DFT results

HSE06 predicts that Bi on S's site in Ge4SeS3 [P-1] (an ordered alloy, on the 2i site with 3 Ge neighbours at a mean 2.43 Å) has a nearest-neighbour Bi–Ge distance, charge state +1 of 2.75 Å, a Δr(Bi) from the lattice site, q = +1 of 0.09 Å, a nearest-neighbour Bi–Ge distance, charge state 0 of 2.74 Å, a Δr(Bi) from the lattice site, q = 0 of 0.18 Å, a nearest-neighbour Bi–Ge distance, charge state -1 of 2.74 Å and a Δr(Bi) from the lattice site, q = -1 of 0.30 Å.